Computed values

DFT-r2SCAN gives MoO$_3$ in Pna2$_1$, no. 33 (temp. 300 K) a wavenumber below which vibrational modes carry 50% of the heat current of 98 1/cm and a wavenumber below which vibrational modes carry 90% of the heat current of 593 1/cm.
DFT-r2SCAN predicts that GdMoO4Br in P-1 (at 300 K) has a wavenumber below which vibrational modes carry 50% of the heat current of 36 1/cm and a wavenumber below which vibrational modes carry 90% of the heat current of 192 1/cm.
DFT-r2SCAN gives Mg$_6$Sn$_2$Si in Immm, no. 71 (temp. 600 K) a wavenumber below which vibrational modes carry 50% of the heat current of 54 1/cm and a wavenumber below which vibrational modes carry 90% of the heat current of 182 1/cm.
r2SCAN+rVV10 predicts that Sr$_2$CaSnSe$_4$ in P2/m, no. 10 (temp. 300 K) has a wavenumber below which vibrational modes carry 50% of the heat current of 47 1/cm and a wavenumber below which vibrational modes carry 90% of the heat current of 124 1/cm.